DFT results

Crystal  System  Theory  Remark  Shortest distance from the molecule's O to the surface's Pt [Å]  Adsorption-induced elongation of the molecule's longest-stretched Ru-O bond [%]  Bader charge of the adsorbate [e]
Pt(111) (clean surface)  RuO4 adsorbed, A = 1.07 nm² per cell  r2SCAN+rVV10  a structure isn't fully relaxed  2.02  6  -0.80